1. MgPt<sub>2</sub>Zn<sub>2</sub>Ga<sub>2</sub> (R-3m), neutral gallium vacancy, 28-atom cell: r2SCAN DOS near E<sub>F</sub> (about ±0.4 eV) 0.298 states/eV per atom
2. HfTiMo<sub>2</sub>N<sub>2</sub> (Pm): r²SCAN+SOC DOS near E<sub>F</sub> (about ±0.4 eV) 0.438 states/eV per atom
3. Y<sub>3</sub>Ir<sub>2</sub>Pd (Cmmm), neutral iridium vacancy, 24-atom cell: HSE06 DOS near E<sub>F</sub> (about ±0.4 eV) 0.398 states/eV per atom
4. YNiP<sub>2</sub> (I-4m2): PBEsol DOS near E<sub>F</sub> (about ±0.4 eV) 0.329 states/eV per atom
5. BaZn<sub>3</sub>Al<sub>4</sub> (P4/mmm): optB88-vdW DOS near E<sub>F</sub> (about ±0.4 eV) 0.344 states/eV per atom
6. LaYRu4 (F-43m), neutral Ru vacancy, 24-atom cell: LDA DOS near E<sub>F</sub> (about ±0.4 eV) 1.294 states/eV per atom
7. Hf<sub>4</sub>Bi<sub>2</sub>AsP (P-3m1), neutral hafnium interstitial, 32-atom cell: LAK DOS near E<sub>F</sub> (about ±0.4 eV) 0.331 states/eV per atom
8. MgLa<sub>14</sub>Bi (P4/mmm), neutral lanthanum vacancy (site 5 of 5), 32-atom cell: rSCAN DOS near E<sub>F</sub> (about ±0.4 eV) 1.341 states/eV per atom